First-principles data

We ran r2SCAN+rVV10 on the Nb₂Se(001)/MgGeAs₂(110) interface and found that its shortest interfacial contact distance is 2.51 Å and its interface dipole potential is -1.42 eV.
We ran r2SCAN+rVV10 on the AgLaOS(001)/BP(100) interface and found that its shortest interfacial contact distance is 2.13 Å.